Simulation summary

Cd5S2Se2Te (Imm2), (100) surface, 6.4 Å film | rev-vdW-DF2 | CBM depth below vacuum: 4.2 eV
Ga1 Li1 O2 (P4/mmm, tetragonal), (110)-oriented surface, 4.2 Å thin film | DFT-PBE | CBM depth below vacuum: 4.6 eV
Ga1 S1 (R3̄m, rhombohedral), two-dimensional (2D) nanosheet, 3-layer-thick film | PBE+D3(BJ) | CBM depth below vacuum: 4.0 eV
Cd1 Cl2 (R3̄m, rhombohedral), two-dimensional (2D) nanosheet, number of layers: 1 | PBEsol+D3 | CBM depth below vacuum: 3.5 eV
beta-NaFeO2-type MgSiN₂, (100)-oriented surface, 10.6 Å thin film | DFT-PBE | CBM depth below vacuum: 2.3 eV
3R-MoS2 (R3m), sheet, 2 layers | HSE06@PBE (remark: doubtful) | CBM depth below vacuum: 3.8 eV [measured: MoS2 (P63/mmc): electron affinity 4 eV]
GeSiO4 (Cmmm), (100) surface, 9.2 Å film | WC | CBM depth below vacuum: 5.2 eV
Hg1 Te1, (110) thin film, ~12 Å thick | DFT-PBEsol | CBM depth below vacuum: 4.5 eV
zabuyelite (Li₂CO₃), (001)-oriented surface, 11.5 Å thin film | RPBE | CBM depth below vacuum: 1.0 eV
hexagonal-diamond Ge, (112̄0)-oriented surface, 4.1 Å film with H-terminated surfaces | DFT-PBEsol | CBM depth below vacuum: 2.8 eV
Ga1 N6 Sc5 (C2/m, monoclinic), (100)-oriented surface, 13.5 Å thin film | vdW-DF2 | CBM depth below vacuum: 3.3 eV
Mg1 O6 V2 (C2/m, monoclinic), (010)-oriented surface, 5.2 Å thin film | DFT-PBEsol | CBM depth below vacuum: 5.2 eV